First-principles data

crystal, case, method, remark, atoms-in-molecules (AIM) charge on Al in the ground state [e], "QTAIM charge of Al in the presence of the core hole, including the hole's charge [e]", increase in the adsorbate's Bader electron population with the core hole (an overestimate of the charge transfer)
hydroxylated α-Al₂O₃(0001) (15.3 bridging OH/nm²), "Al atom (bonded to Cl, and to O of the surface) of intact adsorbed AlCl, coverage 0.73 per nm²", r2SCAN on r2SCAN+rVV10 geometries, "partly dissociated, with a bond stretched by over 18%", 0.95, 1.38, 0.36